- Al$_5$Mn$_2$V (I4/mmm), (1 0 0) slab, 5.7 Å thin film: PBEsol+DMFT largest local d moment surviving at long times in the paramagnet 3.059 μ_B, largest instantaneous d-electron local moment 3.294 μ_B
- AgPt$_9$V$_2$ (P4/mmm): PBEsol+DMFT largest local d moment surviving at long times in the paramagnet 0.793 μ_B, largest instantaneous d-electron local moment 2.005 μ_B
- Ti$_3$Te, (111) thin film, thickness: approx. 7 Å: PBEsol+DMFT largest local d moment surviving at long times in the paramagnet 0.386 μ_B, largest instantaneous d-electron local moment 1.743 μ_B
- MoTa$_2$O$_6$ (P4$_2$/mnm): PBEsol+DMFT largest local d moment surviving at long times in the paramagnet 1.732 μ_B, largest instantaneous d-electron local moment 2.130 μ_B
- Co$_5$MoTi$_6$ (Immm), (0 0 1) slab, 6.3 Å thin film: PBEsol+DMFT largest local d moment surviving at long times in the paramagnet 0.167 μ_B, largest instantaneous d-electron local moment 1.705 μ_B, quasiparticle mass enhancement 1.266
- Cr$_3$KO$_8$ (P$\bar{1}$): PBEsol+DMFT largest local d moment surviving at long times in the paramagnet 2.803 μ_B, largest instantaneous d-electron local moment 2.992 μ_B
- NiPtSb$_4$ (P2/m), neutral Ni vacancy defect, 24 atoms per supercell: PBEsol+DMFT largest local d moment surviving at long times in the paramagnet 0.049 μ_B, largest instantaneous d-electron local moment 0.984 μ_B
- Al$_2$Co$_5$Ir (Amm2), neutral antisite Al on the Ir sublattice, 32 atoms per supercell: PBEsol+DMFT largest local d moment surviving at long times in the paramagnet 0.714 μ_B, largest instantaneous d-electron local moment 1.557 μ_B
- CrSeBr (Pmmn): PBEsol+DMFT largest local d moment surviving at long times in the paramagnet 3.288 μ_B, largest instantaneous d-electron local moment 3.478 μ_B
- CuFeO$_3$ (R$\bar{3}$): PBEsol+DMFT (remark: not the ground state) largest local d moment surviving at long times in the paramagnet 2.002 μ_B, largest instantaneous d-electron local moment 2.324 μ_B
- Mo$_4$W$_2$C$_5$Si (P3m1), vanadium-for-W substitution (6-fold site), with 25% vanadium: PBEsol+DMFT largest local d moment surviving at long times in the paramagnet 0.192 μ_B, largest instantaneous d-electron local moment 1.766 μ_B
- Mn4PSb2As (Pm): PBEsol+DMFT largest local d moment surviving at long times in the paramagnet 2.170 μ_B, largest instantaneous d-electron local moment 2.706 μ_B
- stannite ZnCu$_2$GeTe$_4$, vanadium-for-Ge substitution, 1-in-5 replacement: PBEsol+DMFT largest local d moment surviving at long times in the paramagnet 2.892 μ_B, largest instantaneous d-electron local moment 3.209 μ_B
- Zn$_5$Pt$_5$La$_2$ (Pmmm), Co-for-Pt substitution (next to 6 Zn), 1-in-10 replacement: PBEsol+DMFT largest local d moment surviving at long times in the paramagnet 0.701 μ_B, largest instantaneous d-electron local moment 1.484 μ_B
- Nb$_4$Ta$_2$As$_3$P$_3$ (Cm): PBEsol+DMFT largest local d moment surviving at long times in the paramagnet 0.061 μ_B, largest instantaneous d-electron local moment 1.723 μ_B
- VTiO$_4$ (P$\bar{1}$), N-for-O substitution (site 3 of 4), 1-in-24 replacement: PBEsol+DMFT largest local d moment surviving at long times in the paramagnet 0.992 μ_B, largest instantaneous d-electron local moment 1.602 μ_B
- Al$_3$Cr, (0001) thin film, around 9 angstroms thick, outermost aluminum swapped out for zinc: PBEsol+DMFT largest local d moment surviving at long times in the paramagnet 4.069 μ_B, largest instantaneous d-electron local moment 4.185 μ_B
- ZnCu$_5$O$_8$ (F$\bar{4}$3m), neutral O self-interstitial, 28 atoms per supercell: PBEsol+DMFT largest local d moment surviving at long times in the paramagnet 1.471 μ_B, largest instantaneous d-electron local moment 1.640 μ_B
- Mn$_2$ZrB$_2$ (I4/mmm), neutral B self-interstitial, 25 atoms per supercell: PBEsol+DMFT largest local d moment surviving at long times in the paramagnet 1.118 μ_B, largest instantaneous d-electron local moment 2.201 μ_B
- CrZnScO$_4$ (Imma): PBEsol+DMFT largest local d moment surviving at long times in the paramagnet 2.905 μ_B, largest instantaneous d-electron local moment 3.049 μ_B
- NiSb$_2$ (Pa$\bar{3}$), (0 0 1) slab, 6.2 Å thin film: PBEsol+DMFT largest local d moment surviving at long times in the paramagnet 0.031 μ_B, largest instantaneous d-electron local moment 0.952 μ_B, quasiparticle mass enhancement 1.096
- NiKCsCl$_5$ (Imm2): PBEsol+DMFT largest local d moment surviving at long times in the paramagnet 1.032 μ_B, largest instantaneous d-electron local moment 1.386 μ_B
- AlMoGe (Fmm2): PBEsol+DMFT largest local d moment surviving at long times in the paramagnet 0.179 μ_B, largest instantaneous d-electron local moment 1.761 μ_B, quasiparticle mass enhancement 1.135
- YNiAl2 (Cmcm): PBEsol+DMFT largest local d moment surviving at long times in the paramagnet 0.022 μ_B, largest instantaneous d-electron local moment 0.981 μ_B, quasiparticle mass enhancement 1.047
- CrLi$_2$Cl$_4$ (C2/c), K-for-Li substitution (6-fold site), 1-in-8 replacement: PBEsol+DMFT (remark: not the ground state) largest local d moment surviving at long times in the paramagnet 3.963 μ_B, largest instantaneous d-electron local moment 4.012 μ_B
- Fe$_3$Ge (Pm$\bar{3}$m), Be-for-Ge substitution, 1-in-8 replacement: PBEsol+DMFT largest local d moment surviving at long times in the paramagnet 1.546 μ_B, largest instantaneous d-electron local moment 2.194 μ_B
- NiRuSrO$_6$ (P312), (11$\bar{2}$0) slab, 7.5 Å thin film: PBEsol+DMFT largest local d moment surviving at long times in the paramagnet 1.704 μ_B, largest instantaneous d-electron local moment 1.852 μ_B
- L12 TiIr3 (Pm-3m): PBEsol+DMFT largest local d moment surviving at long times in the paramagnet 0.069 μ_B, largest instantaneous d-electron local moment 1.565 μ_B
- HfTa5C6 (C2/m), Ti substituting for Ta (site 3 of 3), 1 in 15: PBEsol+DMFT largest local d moment surviving at long times in the paramagnet 0.074 μ_B, largest instantaneous d-electron local moment 1.510 μ_B
- Al$_4$FeMn (P4/mmm), Cu-for-Mn substitution, 1-in-4 replacement: PBEsol+DMFT largest local d moment surviving at long times in the paramagnet 1.052 μ_B, largest instantaneous d-electron local moment 2.047 μ_B
- Fe$_3$As (Pm$\bar{3}$m), (1 1 1) slab, 6.2 Å thin film: PBEsol+DMFT largest local d moment surviving at long times in the paramagnet 1.973 μ_B, largest instantaneous d-electron local moment 2.436 μ_B, quasiparticle mass enhancement 4.948
- MnTi$_6$P$_2$ (P$\bar{6}$2m), (10$\bar{1}$0) slab, 11.7 Å thin film: PBEsol+DMFT largest local d moment surviving at long times in the paramagnet 0.459 μ_B, largest instantaneous d-electron local moment 1.890 μ_B, quasiparticle mass enhancement 1.297